## additional N atom in a-TiN, single supercell, lowest-energy position, d(Ti) = 1.89, 1.96, 1.98, 1.98 Å
r²SCAN results
remark: a learned potential made the glass
q$_{Bader}$(N): -1.54 e
estimated nitrogen partial volume v_N: 3.1 Å3
max. host atom displacement (N moves most): 0.53 Å

## surface obtained from bare a-Al$_2$O$_3$ by exchanging 0.9 O per nm² for 2 Br apiece, periodic surface cell, 1.11 nm² in area
r2SCAN+rVV10 results
remark: a rebuilt layer, which a real surface needn't reach; one patch of a glass that a learned potential made
highest occupied energy level in the top half of the slab with respect to vacuum: -7.38 eV
E$_{CBM}$ − E$_{vac}$ for the slab's top half: -3.44 eV